Computed values

crystal  space group  theory  remark  relative energy E_rel (reference: P4212 ordering) [meV per atom]
ReMoO6  P4/mnc  r2SCAN+rVV10  doubtful: the cells may differ in a second way, such as a distortion that only some of them made, so their differences needn't come from the stated change  -2.580